[r²SCAN] Zn3CaBa2O3S3 (R3), -4.5% (0001) biaxial strain: lattice strain perpendicular to the (0001) planes = 4.228 %
[PBEsol] Ca3Al2Te6 (R3), -3% biaxial strain in the (0001) plane: lattice strain perpendicular to the (0001) planes = 1.786 %
[r²SCAN] MnTiBa2Se6 (P-3m1), +1.5% (0001) biaxial strain (remark: not the ground state): lattice strain perpendicular to the (0001) planes = -0.638 %
[HSE06] BaBi2Al2O7 (R32), +0.75% biaxial strain in the (0001) plane: lattice strain perpendicular to the (0001) planes = -0.459 %
[r2SCAN+D3(BJ)] ZrS2 (R-3m), +3% (0001) biaxial strain: lattice strain perpendicular to the (0001) planes = -1.926 %
[r²SCAN] KFrI2 (R-3m), -3% (0001) biaxial strain: lattice strain perpendicular to the (0001) planes = 3.313 %
[r2SCAN+D3(BJ)] TaMoS3Te (P3m1), -2% biaxial strain in the (0001) plane: lattice strain perpendicular to the (0001) planes = 0.879 %
[r²SCAN] Al3Ga2P3As2 (R3m), +1% (0001) biaxial strain: lattice strain perpendicular to the (0001) planes = -0.459 %